DFT results

Formula, Space group, Method, Result
CuFeIrO6, "C2/c, No. 15", r2SCAN+U, maximum integrated spin magnetization within an atomic sphere 3.43 Bohr magnetons; stabilization energy of the best altermagnetic state over the best competing magnetic state -10 meV per magnetic atom
Nb2O2F3, "C2/c, No. 15", DFT-r2SCAN, maximum integrated spin magnetization within an atomic sphere 0.21 Bohr magnetons